DFT results

one O atom on free-standing graphene with a six-atom hole (one ring) whose 6 rim atoms are replaced by O
functional: r2SCAN+rVV10
remark: not checked against measurements; roughly relaxed, and needn't be a minimum or a saddle
energy relative to the free atom (held at the neck of the widest channel): -0.21 eV